Computed values

We ran r²SCAN on Ca2Pt3ZnSi4 in P-4m2 and found that its reflectance (450 nm) is 42 %, its reflectance (550 nm) is 56 %, its reflectance (633 nm) is 64 % and its reflectance (650 nm) is 64 %.